Computed values

* L12 TiCo3, Ga_Co center, 1 out of 24: r2SCAN (remark: doubtful: the cells may differ in a second way, such as a distortion that only some of them made, so their differences needn't come from the stated change) N(E) within ~0.4 eV of EF 0.692 states/eV per atom, spin polarization near the Fermi level -80.23 %, net magnetic moment of the simulation cell (spin only) 19.2 μB, largest local spin magnetic moment μ_spin 1.765 μB